With SevenNet-l3i5 (machine-learned potential), we obtain for monoclinic ClCu2I5Na4 (C2/m, no. 12) a lowest Γ-point phonon frequency excluding acoustic modes (imaginary reported as negative) of -43.84 cm^-1. With rVV10, we obtain for triclinic C4H20Al4Cl2P2O6 (P-1, no. 2) (remark: doubtful: the cell isn't fully relaxed) a lowest Γ-point phonon frequency excluding acoustic modes (imaginary reported as negative) of 53.76 cm^-1. With PET-OMat-S (machine-learned potential), we obtain for orthorhombic AuCuInPd (Pmmm, no. 47) a lowest Γ-point phonon frequency excluding acoustic modes (imaginary reported as negative) of 67.49 cm^-1. Calculations on Na2AgP (Cmcm) with PET-OMAD-S (machine-learned potential) yield a lowest Γ-point phonon frequency excluding acoustic modes (imaginary reported as negative) of 68.62 cm^-1. Calculations on monoclinic GaHg2Pt2 (C2/c, no. 15) with PET-OMat-S (machine-learned potential) yield a lowest Γ-point phonon frequency excluding acoustic modes (imaginary reported as negative) of 32.49 cm^-1. Calculations on orthorhombic Au2Se3Si (Cmc21, no. 36) with PBEsol yield a lowest Γ-point phonon frequency excluding acoustic modes (imaginary reported as negative) of 29.39 cm^-1. Calculations on L12 Pd3Ti (Pm-3m, no. 221) with PBEsol yield a lowest Γ-point phonon frequency excluding acoustic modes (imaginary reported as negative) of 143.9 cm^-1. With HISS, we obtain for tetragonal PbTaY (P4/nmm, no. 129) a lowest Γ-point phonon frequency excluding acoustic modes (imaginary reported as negative) of 64.60 cm^-1. With HSE06+D3(BJ), we obtain for C7H5IO2 (P21) (at 3 GPa) a lowest Γ-point phonon frequency excluding acoustic modes (imaginary reported as negative) of 38.79 cm^-1. Calculations on Pd5Zn4Al (P4/mmm) with PET-OMAD-S (machine-learned potential) yield a lowest Γ-point phonon frequency excluding acoustic modes (imaginary reported as negative) of 61.90 cm^-1. With PET-OMAD-S (machine-learned potential), we obtain for orthorhombic Ir5MoNbRu (Pmm2, no. 25) a lowest Γ-point phonon frequency excluding acoustic modes (imaginary reported as negative) of 114.4 cm^-1. With PET-OMat-S (machine-learned potential), we obtain for Co2Au6Ni (Fmmm) a lowest Γ-point phonon frequency excluding acoustic modes (imaginary reported as negative) of 59.90 cm^-1. With LDA, we obtain for monoclinic Se3Si (P21/m, no. 11) a lowest Γ-point phonon frequency excluding acoustic modes (imaginary reported as negative) of 49.75 cm^-1. Calculations on tetragonal Al4AsInP4 (I-4, no. 82) with PBEsol yield a lowest Γ-point phonon frequency excluding acoustic modes (imaginary reported as negative) of 99.24 cm^-1, a mean electronic dielectric constant ε∞ of 9.043 and an orientationally averaged refractive index in the long-wavelength limit of 3.007. Calculations on AsSeF (P21) with rVV10 yield a lowest Γ-point phonon frequency excluding acoustic modes (imaginary reported as negative) of 64.00 cm^-1. With PBEsol, we obtain for hexagonal KLiPRb (P63mc, no. 186) a lowest Γ-point phonon frequency excluding acoustic modes (imaginary reported as negative) of 30.10 cm^-1. With rVV10, we obtain for C2H2N2S (Pnma) (at 8 GPa) a lowest Γ-point phonon frequency excluding acoustic modes (imaginary reported as negative) of 27.59 cm^-1. With PET-OMat-S (machine-learned potential), we obtain for TaVGe (Imma) a lowest Γ-point phonon frequency excluding acoustic modes (imaginary reported as negative) of 99.40 cm^-1. Calculations on rhombohedral CS14 (R-3m, no. 166) with rVV10 yield a lowest Γ-point phonon frequency excluding acoustic modes (imaginary reported as negative) of 34.98 cm^-1. With optB88-vdW, we obtain for cubic PdTe (Fm-3m, no. 225) (under biaxial strain of +1.5% in the (001) plane) a lowest Γ-point phonon frequency excluding acoustic modes (imaginary reported as negative) of 115.2 cm^-1. Calculations on tetragonal AlNb2W (P4/mmm, no. 123) with PET-MAD-S 1.6 (machine-learned potential) yield a lowest Γ-point phonon frequency excluding acoustic modes (imaginary reported as negative) of 127.4 cm^-1. With Stillinger-Weber (force field), we obtain for monoclinic Cd6S4SeTe (Cm, no. 8) a lowest Γ-point phonon frequency excluding acoustic modes (imaginary reported as negative) of 62.57 cm^-1. Calculations on orthorhombic CdCo2MgO4 (Cmmm, no. 65) with PET-OMat-S (machine-learned potential) yield a lowest Γ-point phonon frequency excluding acoustic modes (imaginary reported as negative) of 106.7 cm^-1. Calculations on hexagonal AlAuGe2V4 (P-6m2, no. 187) with MACE-MPA-0 (machine-learned potential) yield a lowest Γ-point phonon frequency excluding acoustic modes (imaginary reported as negative) of 37.08 cm^-1. With rVV10, we obtain for NiTa2H12 (P-1) a lowest Γ-point phonon frequency excluding acoustic modes (imaginary reported as negative) of 96.03 cm^-1. With PBEsol, we obtain for tetragonal Al4Mo (I4/m, no. 87) a lowest Γ-point phonon frequency excluding acoustic modes (imaginary reported as negative) of 200.1 cm^-1. With PET-MAD-S 1.6 (machine-learned potential), we obtain for monoclinic AsC2SeY4 (P2/m, no. 10) a lowest Γ-point phonon frequency excluding acoustic modes (imaginary reported as negative) of 109.5 cm^-1. Calculations on trigonal Al3CoNi (P3m1, no. 156) with PET-OMat-S (machine-learned potential) yield a lowest Γ-point phonon frequency excluding acoustic modes (imaginary reported as negative) of 197.6 cm^-1. Calculations on trigonal Al2B2P3Sb (P3m1, no. 156) with PET-OMAD-S (machine-learned potential) yield a lowest Γ-point phonon frequency excluding acoustic modes (imaginary reported as negative) of 19.28 cm^-1. Calculations on TaPt2Ni (Pmmn) with EAM (force field) yield a lowest Γ-point phonon frequency excluding acoustic modes (imaginary reported as negative) of 56.52 cm^-1. Calculations on triclinic As10Fe4O22Pb (P-1, no. 2) with r²SCAN+rVV10 (remark: not the ground state) yield a lowest Γ-point phonon frequency excluding acoustic modes (imaginary reported as negative) of 37.28 cm^-1. With PET-OMat-S (machine-learned potential), we obtain for tetragonal Ge2NiPd2Ti (P-4m2, no. 115) a lowest Γ-point phonon frequency excluding acoustic modes (imaginary reported as negative) of 31.59 cm^-1.